Calculated properties

formula	symmetry	system	theory	elastic constant C33 [GPa]	elastic constant C44 [GPa]	Poisson's ratio from the Hill-averaged bulk and shear moduli	v_L (polycrystal) [km/s]	S-wave velocity of the polycrystalline material [km/s]	Debye temperature (elastic) [K]
RbLiWO4	P63	on the lattice of RbLiCrO4	HSE	80.10	2.84	0.434	3.275	1.115	147.6
VRuGa	P63/mmc, No. 194	lattice fixed to that of VNiGa	GGA-PBEsol	496.7	31.07	0.388	6.443	2.752	400.7